{"compound": "Hf2TiNi9", "space_group": "P4/mmm", "method": "DFT-r2SCAN", "mean interband ε″ (800–2500 nm)": 21}
{"compound": "Ni4IrPt5", "space_group": "P4/mmm", "method": "DFT-r2SCAN", "mean interband ε″ (800–2500 nm)": 62}
{"compound": "tetragonal La₂Rh₂AsPO₂", "space_group": "P4mm, no. 99", "method": "DFT-r2SCAN", "mean interband ε″ (800–2500 nm)": 5.8}
{"compound": "YIr2Ga5", "space_group": "Immm", "method": "DFT-r2SCAN", "mean interband ε″ (800–2500 nm)": 33}
{"compound": "tetragonal V₂MnB₂", "space_group": "P4/mbm, no. 127", "method": "DFT-r2SCAN", "mean interband ε″ (800–2500 nm)": 46}
{"compound": "tetragonal Ti₄Ir₅Zn", "space_group": "P4/mmm, no. 123", "method": "DFT-r2SCAN", "mean interband ε″ (800–2500 nm)": 32}
{"compound": "hexagonal Sr₂Pd₆P₃", "space_group": "P6̄2m, no. 189", "method": "DFT-r2SCAN", "mean interband ε″ (800–2500 nm)": 29}
{"compound": "monoclinic Y₃GaOS", "space_group": "P2₁/m, no. 11", "method": "DFT-r2SCAN", "mean interband ε″ (800–2500 nm)": 14}
{"compound": "tetragonal Ti₄FeCo", "space_group": "P4/mmm, no. 123", "method": "DFT-r2SCAN", "mean interband ε″ (800–2500 nm)": 32}
{"compound": "tetragonal CaNiAl₆", "space_group": "P4/mmm, no. 123", "method": "DFT-r2SCAN", "mean interband ε″ (800–2500 nm)": 25}
{"compound": "orthorhombic Mg₃Hf₂In₃", "space_group": "Pmmm, no. 47", "method": "DFT-r2SCAN", "mean interband ε″ (800–2500 nm)": 21}
{"compound": "Nb2AlB6", "space_group": "P6/mmm", "method": "DFT-r2SCAN", "mean interband ε″ (800–2500 nm)": 33}
{"compound": "orthorhombic ScRh₂Si", "space_group": "Cmcm, no. 63", "method": "DFT-r2SCAN", "mean interband ε″ (800–2500 nm)": 23}
{"compound": "tetragonal HfTi₂Ag", "space_group": "P4/mmm, no. 123", "method": "DFT-r2SCAN", "mean interband ε″ (800–2500 nm)": 44}
{"compound": "tetragonal LaRhAu₂", "space_group": "I4/mmm, no. 139", "method": "DFT-r2SCAN", "mean interband ε″ (800–2500 nm)": 18}
{"compound": "tetragonal La₄ScTe₅", "space_group": "I4/mmm, no. 139", "method": "r2SCAN+rVV10", "mean interband ε″ (800–2500 nm)": 12}